Simulation summary

## HfPt₂S₃Se₃ [P3m1, No. 156], phosphorus-on-sulfur substitution (site 1 of 3), sublattice concentration 1/12
HSE06+D3(BJ) results
remark: doubtful: it includes the strain energy of another functional's geometry
substitution energy E_sub: 0.57 eV

## TaCrN [P31m, No. 157], oxygen-on-nitrogen substitution (site 2 of 2), sublattice concentration 1/9
rev-vdW-DF2 results
remark: doubtful: it includes the strain energy of another functional's geometry
substitution energy E_sub: -0.44 eV

## MgPd₆Ga₈, slab cut parallel to the (101̄1) plane, film thickness ~12 Å, plane indexed on the ordered lattice, Sn replacing the outermost Ga atoms
HSE results
electron work function: 4.53 eV

## hexagonal ZrO, rhenium-on-zirconium substitution (3-fold site), sublattice concentration 1/18
r²SCAN results
substitution energy E_sub: 5.99 eV